crystal; symmetry; case; method; remark; volume per atom [Å3/atom]
Al1 B3 N4; Imm2; -; GFN1-xTB (tight binding); doubtful: it relaxed to a cell whose proportions differ from the given one's by over 8%; 12
Hg1 Te2 Zn1; P-4m2; under uniaxial strain of -1.5% in the [110] direction; DFT-PBEsol; -; 31